Calculated properties

Formula, Space group, Case, Theory, Remark, Result
wurtzite GaN, P63mc, "Be on Ga's site next to a vacancy of Ga, net spin 1 μB at charge +1 and 0 μB at charge 0, in a metastable form at charge 0", DFT (r2SCAN), the same atoms are lower as another defect; this method missed its lab check, transition level above valence band (+1/0) 1.18 eV; transition level below conduction band (+1/0) 1.19 eV
α-Al2O3, R-3c, "F on O's site next to La on Al's site, charge 0, spin 1/2, about C1 symmetry, nucleus: F with 1 Al at 1.75 Å and 1 La at 2.22 Å, part of the defect, 2.72 Å from the atom with the most spin", PBEsol on HSE06 geometries, this charge is never the stable one; in a test radical the isotropic part was over 25% off the all-electron value, isotropic ¹⁹F hyperfine coupling a 540 MHz; axial ¹⁹F hyperfine coupling b (A∥ = a + 2b) 100 MHz